First-principles data

Task: estimate the r2SCAN meta-GGA result for Ba2MgAu [Amm2, No. 38].
Answer: DOS within ~0.2 eV of EF 0.754 states/eV per atom, mean Fermi velocity ⟨vF⟩ 3.505 10⁵ m/s, direction-averaged ωp 2.823 eV and product of resistivity and electron mean free path, averaged over directions 26.05 10⁻¹⁶ Ω m²

Task: estimate the r2SCAN meta-GGA result for PbGe3O8 [R-3] (remark: doubtful: the cell and its end members may not have kept one structure).
Answer: energy relative to the composition-weighted average of PbO2 and GeO2 in their Pa-3 forms -24.88 meV atom⁻¹

Q: What does RPA@r2SCAN give for TaNbV2Al2 [Imm2, No. 44]?
A: The energy relative to the composition-weighted average of TaVAl and NbVAl in their Imma forms is 2.578 meV atom⁻¹.

Task: estimate the r2SCAN meta-GGA result for LiH3S2 [C2/m] (remark: doubtful: it includes the strain energy of another functional's geometry).
Answer: formation energy per atom -0.5 eV per atom